Computed values

The (110) surface plane of Ga₂PdRu (space group P4/mmm) (slab thickness = 8.6 Å) was studied in PBEsol, where its calculated band gap equals 0.00 eV.
Within HSE06, NiCo₂Ru₃ (space group P3m1) is found to have a calculated band gap of 0.00 eV.
The (10-10) surface of Sc2C (space group P-3m1) (14.2 Å film) was studied in HSE06, where its calculated band gap equals 0.00 eV.
The (110) surface plane of ordered Ba₀.₅Sr₀.₂₅Ca₀.₂₅ (space group P4mm) (slab thickness = 6.8 Å) was studied in PBEsol, where its calculated band gap equals 0.00 eV.